GaIrV6 (#200) | r²SCAN (remark: metallic, and in good metals electrons carry most of the heat) | electronic thermal conductivity by Wiedemann Franz at 300 K: 9.3 W/(m K) | bulk over shear modulus: 2.16 | longitudinal sound speed: 6.35 km/s | transverse sound speed: 3.40 km/s | mean sound speed: 3.79 km/s | Debye temperature: 475 K | minimum lattice thermal conductivity: 1.3 W/(m K)
CuSb2Xe4F20 (#82) | r2SCAN+U+rVV10 | quadrupole coupling size (Xe): 702 MHz | highest NQR line (Xe): 351 MHz
SbOSe (C2) | r2SCAN+rVV10 | shear modulus: 13.1 GPa | Young's modulus: 33.0 GPa | Poisson ratio: 0.26 | density: 5.66 g/cm³ | hydrostatic bulk modulus: 19.8 GPa | universal anisotropy index: 2.8
BiRa2RbO5 (#71) | r²SCAN | formation energy: -1.96 eV/atom